Q: What does DFT-PBE give for MnCrO₄ in Cmmm, no. 65?
A: The theoretical band gap is 0.00 eV.